Computed values

When the reaction [C6H6N]* + MoO2Cl2 → Cl* + [C6H6N]MoO2Cl at a full inhibitor layer of aniline (bound by aniline + OH* → C6H6N* + H2O; 2.7 per nm²) on amorphous MoO3 with 4.1 OH per nm² (a model of molybdenum's native oxide) (1.46 nm² cell) is calculated with r2SCAN+rVV10 (remark: an unconfirmed saddle; one patch of a glass that a learned potential made), the shorter reacting Mo-N distance at the transition state is 2.22 Å, the larger reactive Mo-N separation at the transition state is 2.29 Å, the shorter reacting Cl-Mo distance at the transition state is 2.41 Å and the larger reactive Cl-Mo separation at the transition state is 3.06 Å.